Calculations on La2Cu2O5 in Pbam, #55 (+1.2% biaxial strain parallel to (001)) with HSE12s+SOC yield a density of states N(E) averaged over approximately EF ± 0.4 eV of 0.188 states/eV per atom. With LDA, we obtain for Ca3Cr2O7 in I4/mmm, #139 (remark: not the ground state) a density of states N(E) averaged over approximately EF ± 0.4 eV of 0.472 states/eV per atom, a spin polarization near the Fermi level of 56.77 % and a maximum local spin moment of 1.433 Bohr magnetons. Calculations on Mg2HgBN3 in I4/mmm, #139 with PBEsol yield a density of states N(E) averaged over approximately EF ± 0.4 eV of 0.168 states/eV per atom, a G_VRH of 25.54 GPa, an isotropic Young's modulus in the Voigt–Reuss–Hill (VRH) scheme of 71.39 GPa, a stiffness matrix element C11 of 140.6 GPa, a stiffness matrix element C12 of 127.8 GPa and a stiffness matrix element C13 of 91.23 GPa. With PBEsol, we obtain for Ti2MnCdC in P4/mmm, #123 a density of states N(E) averaged over approximately EF ± 0.4 eV of 0.776 states/eV per atom, a G_VRH of 92.24 GPa, an isotropic Young's modulus in the Voigt–Reuss–Hill (VRH) scheme of 236.8 GPa, a stiffness matrix element C11 of 352.1 GPa, a stiffness matrix element C12 of 50.60 GPa and a stiffness matrix element C13 of 113.7 GPa.